At the harmonic transition-state theory on rev-vdW-DF2 level, the reaction Co(tmeda)Cl2* + SiCl3* → Co(tmeda)Cl* + SiCl4* on Si-terminated CoSi2(111) (tmeda: tetramethylethylenediamine) (remark: this method missed its lab check on barriers; close to its periodic image, so may depend on the cell's size; further bonds break past the saddle) shows a lg(kf/s⁻¹) at 200 °C, site-normalised, unit coverages of 6.9, a lg(kf/s⁻¹) at 300 °C, site-normalised, unit coverages of 7.9 and a lg(kf/s⁻¹) at 400 °C, site-normalised, unit coverages of 8.5.
According to harmonic transition-state theory on RPBE//rev-vdW-DF2, the reaction Al(iPr-amd)(CH3)2* → Al(iPr-amd)(CH3)* + CH3* on Al-terminated NiAl(100) (iPr-amd: N,N'-diisopropylacetamidinate) (remark: the reactant is unbound in this method, so this means little) has a log10(kf/s⁻¹) at 200 °C of 8.9, a log10(kf/s⁻¹) at 300 °C of 9.7 and a log10(kf/s⁻¹) at 400 °C of 10.2.
According to harmonic transition-state theory on RPBE//rev-vdW-DF2, the reaction Hf(CH3O)(MeCp)2(CH2)* → Hf(CH3O)(MeCp)2* + CH2* on Hf/N-terminated HfN(100) (remark: only an estimate, as no saddle converged) has a log10(kf/s⁻¹) at 200 °C of 0.7, a log10(kf/s⁻¹) at 300 °C of 3.1, a log10(kf/s⁻¹) at 400 °C of 4.7 and a lg(k_rev/s⁻¹) at 300 °C, site-normalised, unit coverages of 8.8.
According to harmonic transition-state theory on r²SCAN+rVV10//rev-vdW-DF2, the reaction Ti(N(CH3)2)4* → Ti(N(CH3)2)3* + N(CH3)2* on Si/Ti-terminated Ti5Si3(0001) (remark: the same calculation in rev-vdW-DF2 missed its lab check on barriers; run without spin, with rev-vdW-DF2's change with spin added; the program warned about an electronic state) has a log10(kf/s⁻¹) at 200 °C of 4.7, a log10(kf/s⁻¹) at 300 °C of 5.9, a log10(kf/s⁻¹) at 400 °C of 6.8, a lg(k_rev/s⁻¹) at 300 °C, site-normalised, unit coverages of -5.2 and a log10 of the probability of reaction per surface impingement from the gas at 300 °C of 0.0.
According to harmonic transition-state theory on optB88-vdW//rev-vdW-DF2, the reaction AlH2(EtCp)* → AlH2* + (EtCp)* on Al/Ru-terminated RuAl(110) (remark: the same calculation in rev-vdW-DF2 missed its lab check on barriers; an adsorbate's ring lies on the surface, and has nearly left its metal; close to its periodic image, so may depend on the cell's size; the barrier may be too low, as DFT didn't follow the whole path) has a log10(kf/s⁻¹) at 200 °C of -0.3, a log10(kf/s⁻¹) at 300 °C of 2.1 and a log10(kf/s⁻¹) at 400 °C of 3.8.
According to harmonic transition-state theory on RPBE//rev-vdW-DF2, Zn(C2H5)2* dissociation into Zn(C2H5)* and C2H5* on Cl-precovered Mo(110) (8.0 Cl/nm²) (1.12 nm² surface supercell) (remark: the layer rearranges into a higher form than its reference, and a lower one may exist; the saddle has no imaginary mode on a rigid slab; may be too fast, as any rise to the separated fragments isn't counted; the reactant is unbound in this method, so this means little) has a log10(kf/s⁻¹) at 200 °C of 9.6, a log10(kf/s⁻¹) at 300 °C of 10.2 and a log10(kf/s⁻¹) at 400 °C of 10.7.
According to harmonic transition-state theory on optB88-vdW//rev-vdW-DF2, the elementary step Ni(CH2CHCH2)2(ads) → Ni(CH2CHCH2)(CH2CHCH)(ads) + H(ads) on CH3-precovered (6.7 nm⁻²) δ-Ni2Si(100) with Ni termination, indexed in the b < a < c setting (1.05 nm² surface supercell) (remark: the same calculation in rev-vdW-DF2 missed its lab check on clean surfaces' barriers; the surface itself rearranges; the layer rearranges into a higher form than its reference, and a lower one may exist; getting through the layer probably has a higher barrier; may be too fast, as any rise to the separated fragments isn't counted) has a log10(kf/s⁻¹) at 200 °C of 3.8, a log10(kf/s⁻¹) at 300 °C of 5.2, a log10(kf/s⁻¹) at 400 °C of 6.1 and a log10 of the reactive uptake coefficient at 300 °C, excluding site blocking by the layer of -5.9.
According to harmonic transition-state theory on optB88-vdW//rev-vdW-DF2, CCHCH2CHCCHCO* → CHCCHCH2CHC* + CO* on Pt(111) (remark: the same calculation in rev-vdW-DF2 missed its lab check on barriers) has a log10(kf/s⁻¹) at 200 °C of 2.8, a log10(kf/s⁻¹) at 300 °C of 4.8, a log10(kf/s⁻¹) at 400 °C of 6.2 and a lg(k_rev/s⁻¹) at 300 °C, site-normalised, unit coverages of 1.6.
According to harmonic transition-state theory on r²SCAN+rVV10//rev-vdW-DF2, CO2 dissociation to CO + O on Ir(211) with 9.1 preadsorbed CO per nm² (1.09 nm² surface supercell) (remark: the same calculation in rev-vdW-DF2 missed its lab check on clean surfaces' barriers) has a log10(kf/s⁻¹) at 200 °C of 1.2, a log10(kf/s⁻¹) at 300 °C of 2.9, a log10(kf/s⁻¹) at 400 °C of 4.1, a lg(k_rev/s⁻¹) at 300 °C, site-normalised, unit coverages of 6.2 and a log10 of the reactive uptake coefficient at 300 °C, excluding site blocking by the layer of -9.3.
According to harmonic transition-state theory on r²SCAN+rVV10//rev-vdW-DF2, the reaction AlH(MeCp)* → AlH* + (MeCp)* on Al-terminated D023-ZrAl3(110) (remark: the same calculation in rev-vdW-DF2 missed its lab check on barriers) has a log10(kf/s⁻¹) at 200 °C of 6.7, a log10(kf/s⁻¹) at 300 °C of 7.8, a log10(kf/s⁻¹) at 400 °C of 8.6 and a lg(k_rev/s⁻¹) at 300 °C, site-normalised, unit coverages of 8.9.
At the harmonic transition-state theory on optB88-vdW//rev-vdW-DF2 level, the F-transfer step from adsorbed CF3CO to the Rh(100) surface, CF3CO* → CF2CO* + F* (remark: the same calculation in rev-vdW-DF2 missed its lab check on barriers) shows a log10(kf/s⁻¹) at 200 °C of 1.7, a log10(kf/s⁻¹) at 300 °C of 3.6, a log10(kf/s⁻¹) at 400 °C of 5.0 and a lg(k_rev/s⁻¹) at 300 °C, site-normalised, unit coverages of 2.8.
According to harmonic transition-state theory on optB88-vdW//rev-vdW-DF2, the conversion of adsorbed CH3CH(CH3)OH to adsorbed CH3CH(CH2)OH plus adsorbed hydrogen on Ru(0001) covered beforehand by 1.3 COD per nm² (1.59 nm² cell, cod: 1,5-cyclooctadiene) (remark: the same calculation in rev-vdW-DF2 missed its lab check on clean surfaces' barriers; may be too fast, as any rise to the separated fragments isn't counted) has a log10(kf/s⁻¹) at 200 °C of 4.7, a log10(kf/s⁻¹) at 300 °C of 6.0 and a log10(kf/s⁻¹) at 400 °C of 6.9.